When ordered In$_{0.25}$Ga$_{0.75}$As$_{0.75}$Sb$_{0.25}$ (P3m1) is calculated with r²SCAN, the shear modulus (VRH average) is 35.04 GPa, the Young's modulus (Voigt–Reuss–Hill average) is 88.21 GPa, the second-order elastic constant C$_{11}$ is 109.4 GPa, the second-order elastic constant C$_{12}$ is 41.27 GPa, the second-order elastic constant C$_{13}$ is 27.72 GPa and the second-order elastic constant C$_{33}$ is 136.8 GPa.
When ordered MgS$_{0.25}$Se$_{0.75}$ (Amm2) is calculated with GLLB-SC, the calculated lowest direct band-gap energy E$_{dir}$ is 5.092 eV.